DFT results

formula & symmetry & case & theory & EA [eV] \\
\hline
(011)-oriented layered perovskite NaYTiO$_{4}$ surface & Pbcm & terminated by 2 O over Na$_{2}$Y$_{2}$Ti$_{2}$O$_{4}$, from the bulk band edges & DFT (r2SCAN) & 2.34 \\